First-principles data

crystal	symmetry	system	theory	result
ZrNbRu2Si2	Pm	+2% uniaxial strain along [100], other dimensions held	PBE	mean distance to the nearest neighbour 2.565 Å; shortest distance from Nb to its first shell of neighbours 2.669 Å; longest distance from Nb to its first shell of neighbours 3.523 Å
zirconium vanadium oxide ZrVO4	Pmc2_1, no. 26	constrained to the TiVO4 lattice	PBEsol	mean distance to the nearest neighbour 1.859 Å; mean distance from the Zr site to its 5 nearest neighbours 2.013 Å
WS2 (tungsten(IV) sulfide)	P6_3/mmc, no. 194	+2.4% (0001) biaxial strain, out-of-plane dimension fixed	PBE+D3(BJ)	mean distance to the nearest neighbour 2.424 Å; shortest distance from S to its first shell of neighbours 2.424 Å; longest distance from S to its first shell of neighbours 2.424 Å
potassium indium sulfide KInS2	R-3m, no. 166	constrained to the KLuS2 lattice	PBE	mean distance to the nearest neighbour 2.831 Å; mean distance from the In site to its 6 nearest neighbours 2.704 Å
Ni2Y2SiTe	R3m, no. 160	-3% (0001) biaxial strain, out-of-plane dimension fixed	LDA	mean distance to the nearest neighbour 2.514 Å; shortest distance from Y to its first shell of neighbours 2.424 Å; longest distance from Y to its first shell of neighbours 3.083 Å
PbGeBr6	P312, no. 149	constrained to the PbSnBr6 lattice	r²SCAN+D3(BJ)	mean distance to the nearest neighbour 2.568 Å; mean distance from the Ge site to its 6 nearest neighbours 2.503 Å
PbSi3C3Sn	P3m1, no. 156	constrained to the GeSi3C3Sn lattice	PBEsol	mean distance to the nearest neighbour 1.971 Å; mean distance from the Pb site to its 4 nearest neighbours 2.553 Å
perovskite potassium magnesium hydride	-	+1.5% (001) biaxial strain, out-of-plane dimension fixed	PBEsol	mean distance to the nearest neighbour 2.165 Å; shortest distance from H to its first shell of neighbours 1.985 Å; longest distance from H to its first shell of neighbours 2.014 Å
Ti4NbN5	R-3m	+1.5% uniaxial strain along [11-20], other dimensions held	PBE	mean distance to the nearest neighbour 2.131 Å; shortest distance from Ti to its first shell of neighbours 2.115 Å; longest distance from Ti to its first shell of neighbours 2.150 Å
GeSi2O6	C222	+3% uniaxial strain along [001], other dimensions held	PBEsol	mean distance to the nearest neighbour 1.641 Å; shortest distance from O to its first shell of neighbours 1.626 Å; longest distance from O to its first shell of neighbours 1.745 Å
Sr2Hf2Pb2Bi	Cc	+3% shear strain between [001] and [010]	PBE	mean distance to the nearest neighbour 3.056 Å; shortest distance from Bi to its first shell of neighbours 3.006 Å; longest distance from Bi to its first shell of neighbours 3.419 Å
vanadium niobium tantalum oxide VNb2TaO8	Pm, no. 6	applied [010]–[100] shear of +6.75%	PBEsol	mean distance to the nearest neighbour 1.964 Å; shortest distance from V to its first shell of neighbours 1.947 Å; longest distance from V to its first shell of neighbours 2.048 Å
gallium aluminum nitride GaAl7N8	Pmm2, no. 25	[001] axis strained by +1.5%, remaining dimensions unchanged	PBEsol	mean distance to the nearest neighbour 1.906 Å; shortest distance from Ga to its first shell of neighbours 1.946 Å; longest distance from Ga to its first shell of neighbours 1.956 Å
barium tin titanium oxide Ba2SnTiO6	P4mm, no. 99	applied [001]–[100] shear of +3%	r2SCAN	mean distance to the nearest neighbour 2.137 Å; shortest distance from Ti to its first shell of neighbours 1.826 Å; longest distance from Ti to its first shell of neighbours 1.987 Å
AlInAsP	Pmm2, no. 25	constrained to the InGaAsP lattice	PBE	mean distance to the nearest neighbour 2.483 Å; mean distance from the Al site to its 4 nearest neighbours 2.460 Å
indium aluminum antimonide InAlSb2	P3m1, no. 156	constrained to the InGaSb2 lattice	PBE	mean distance to the nearest neighbour 2.746 Å; mean distance from the Al site to its 4 nearest neighbours 2.738 Å
Zn2CdSeTe2	Cm, no. 8	constrained to the CdZn2STe2 lattice	r2SCAN	mean distance to the nearest neighbour 2.523 Å; mean distance from the Se site to its 4 nearest neighbours 2.498 Å
LiZnSb (lithium zinc antimonide)	P6_3mc, no. 186	[010] axis strained by +2.4%, remaining dimensions unchanged	LDA	mean distance to the nearest neighbour 2.689 Å; shortest distance from Sb to its first shell of neighbours 2.652 Å; longest distance from Sb to its first shell of neighbours 3.259 Å
Nb5N6	P63/mcm	+3% biaxial strain in the (11-20) plane, other dimensions held	LDA	mean distance to the nearest neighbour 2.156 Å; shortest distance from Nb to its first shell of neighbours 2.145 Å; longest distance from Nb to its first shell of neighbours 2.214 Å
ruthenium cobalt silicide RuCo3Si4	R3, no. 146	+4.5% (10-10) biaxial strain, out-of-plane dimension fixed	PBEsol	mean distance to the nearest neighbour 2.335 Å; shortest distance from Ru to its first shell of neighbours 2.385 Å; longest distance from Ru to its first shell of neighbours 2.909 Å
lead strontium ruthenium oxide PbSrRu2O6	P4mm, no. 99	constrained to the PbSrSn2O6 lattice	PBE	mean distance to the nearest neighbour 2.129 Å; mean distance from the Ru site to its 6 nearest neighbours 2.070 Å
Fe2Co3Pt3	P-4m2	+4.5% shear strain between [001] and [100]	PBEsol	mean distance to the nearest neighbour 2.517 Å; shortest distance from Fe to its first shell of neighbours 2.489 Å; longest distance from Fe to its first shell of neighbours 2.736 Å
MgLa4P4O	P-43m	on the lattice of MgY4P4O	PBEsol	mean distance to the nearest neighbour 2.333 Å; mean distance from the La site to its first shell of neighbours 2.291 Å
WAs2	C2/m	on the lattice of NbAs2	PBE	mean distance to the nearest neighbour 2.629 Å; mean distance from the W site to its 11 nearest neighbours 2.865 Å